{"formula": "In2GaTeSe2", "case": "sheet", "xc": "r²SCAN", "remark": "doubtful", "ionization potential (IP) [eV]": 5.73}
{"formula": "Cs2F6Hg(110) slab", "sg": "Fm-3m", "case": "6.4-Å-thick slab", "xc": "HSE", "ionization potential (IP) [eV]": 8.18}
{"formula": "CdGaNO(110) slab", "sg": "Pca21", "case": "8.9-Å-thick slab", "xc": "GGA-PBEsol", "ionization potential (IP) [eV]": 5.55}
{"formula": "SSeSn", "case": "arsenic at the sulfur position in a sheet, 1 of 12 replaced", "xc": "r²SCAN", "ionization potential (IP) [eV]": 6.39}
{"formula": "InLaOSe2(100) slab", "sg": "P4/nmm", "case": "4.1-Å-thick slab", "xc": "r²SCAN", "ionization potential (IP) [eV]": 5.49}
{"formula": "CdPbSnTe3(010) slab", "sg": "Imm2", "case": "12.6-Å-thick slab", "xc": "HSE", "ionization potential (IP) [eV]": 4.42}
{"formula": "MgTe3Zn2(100) slab", "sg": "I-4m2", "case": "6.5-Å-thick slab", "xc": "r²SCAN+D4", "ionization potential (IP) [eV]": 5.53}
{"formula": "HfTe", "case": "(11-20) film, thickness ≈ 7 Å, Se substituted for the outermost Te", "xc": "rMS-RPBEl", "ionization potential (IP) [eV]": 3.36}